DFT results

formula & symmetry & case & method & remark & result \\
\hline
Ni1 Si1 & Pnma & defect complex of Al_Si with off-centre N_Ni, MnP-type, 96-site supercell, r = 4.05 Å (lattice-site spacing 3.48 Å), sharing 1 host neighbour(s), N environment 3 Si, 1 Ni & PBEsol on rescaled r²SCAN geometries & not checked against measurements; may include binding to the vacancy beside N; the interaction reaches far, so further shells and periodic images may matter & binding energy E_b (positive values indicate an attractive interaction) 0.087 eV \\
Al & Fm-3m & interstitial-substitutional O-P pair (P on the Al site), supercell of 108 sites, pair distance 4.57 Å, 1 shared host neighbour, O with 4 neighbouring Al & RPBE on rescaled r²SCAN geometries & not checked against measurements & binding energy E_b (positive values indicate an attractive interaction) 0.033 eV \\
Mo & Im-3m & interstitial O paired with Cl substituting for Mo, 108 atoms in the defect-free supercell & RPBE on rescaled r²SCAN geometries & not checked against measurements; the interaction reaches far, so further shells and periodic images may matter & binding energy of the lowest-energy configuration found (positive = attractive) 1.817 eV \\